compound  system  method  remark  Bader charge of N (with the core hole, counting its charge) [e]  adsorbate's gain of Bader electrons with the core hole (which overstates the charge transfer)
bare anatase TiO2(101)  N atom (bonded to N and O) of intact adsorbed N2O, coverage 0.86 per nm²  r2SCAN on r2SCAN+rVV10 geometries  less sure, as electrons probably drifted into a level that the hole pulls down  -0.33  0.32